Simulation summary

r²SCAN+rVV10 predicts that Ba6TeS5 (space group C2/m) has a stiffness coefficient c46 of 11.6 GPa.
r²SCAN+rVV10 gives InCl3 (space group C2/m) a stiffness coefficient c11 of 43.7 GPa, a stiffness coefficient c12 of 18.2 GPa, a stiffness coefficient c13 of 5.2 GPa, a stiffness coefficient c22 of 44.9 GPa, a stiffness coefficient c23 of 5.0 GPa and a stiffness coefficient c33 of 22.8 GPa.
r²SCAN+U predicts that GaV2O5 (space group P-1) has a stiffness coefficient c24 of 16.2 GPa, a stiffness coefficient c25 of -2.7 GPa, a stiffness coefficient c26 of 0.8 GPa, a stiffness coefficient c34 of -9.5 GPa, a stiffness coefficient c35 of -0.4 GPa and a stiffness coefficient c36 of -0.4 GPa.
DFT-r2SCAN gives ScRu3B4 (space group Cmcm) a stiffness coefficient c11 of 506 GPa, a stiffness coefficient c12 of 167 GPa, a stiffness coefficient c13 of 124 GPa, a stiffness coefficient c22 of 510 GPa, a stiffness coefficient c23 of 175 GPa and a stiffness coefficient c33 of 521 GPa.